DFT results

Li6PO5I [#216], ε_biax = +3% in the (001) plane by MS0 -> mean electron effective mass 0.52 electron masses
LaPt3B [#99] by DFT (r2SCAN) -> density of states within about 0.2 eV of the Fermi level 0.125 states/eV per atom, shear modulus (Hill average) 64.45 GPa, Young's modulus (Hill average) 172.3 GPa, elastic constant C11 249.6 GPa, elastic constant C12 150.8 GPa, elastic constant C13 131.6 GPa
HMnOI [#26] by DFT (r2SCAN) -> lattice constant a 3.766 Å, lattice constant b 6.525 Å, lattice constant c 11.04 Å, density 4.867 g/cm³, mean distance to the nearest neighbour 1.776 Å, shortest distance from I to its first shell of neighbours 2.895 Å
RbCaSbBr6 [#162] by DFT (r2SCAN) -> mean electron effective mass 1.11 electron masses
K2PdH3Cl [Amm2] by DFT (r2SCAN) -> mean electron effective mass 0.80 electron masses
La2Ag3Al [#69] by hybrid DFT (HSE06) (remark: doubtful: it includes the strain energy of another functional's geometry) -> formation energy -0.33 eV per atom
FeAu2In [#47], -1.5% uniaxial deformation along [100] by HSE03 (remark: doubtful) -> net magnetic moment 0.00 μB per atom
U2Co3Si [#194] by DFT (PBEsol) -> volume 13.6 Å³ per atom